Simulation summary

crystal & case & functional & remark & result \\
\hline
amorphous InGaZnO4 with 6.9 OH per nm² & reaction O-H* + MoO2Cl2 → O-MoOCl2(OH)*, 1.16 nm² cell, gas at 10 Pa & transition-state theory on HSE06-D3(BJ)//r²SCAN+rVV10 & r2SCAN+rVV10 missed its lab check on sticking probabilities; a lower path may exist; one patch of a glass that a learned potential made; the adsorbed molecule has a nearly broken bond; the product can fall back, so it assumes a further step that takes 1 s; the slab has a lower form; with estimated vibrations & log10 of the net rate per site in s⁻¹, ignoring competing reactions (150 °C) -2.8; log10 of the net rate per site in s⁻¹, ignoring competing reactions (250 °C) -1.9; log10 of the net rate per site in s⁻¹, ignoring competing reactions (350 °C) -1.3; log10 of the net rate per site in s⁻¹, ignoring competing reactions (450 °C) -2.2 \\
gas-phase ion-pair formation e⁻ + SiH3(CH2Ph) → SiH3⁻ + CH2Ph⁺ + e⁻ & - & r²SCAN-D4//ωB97X-D3(BJ) & not checked against measurements & thermochemical threshold energy at 0 K 8.93 eV \\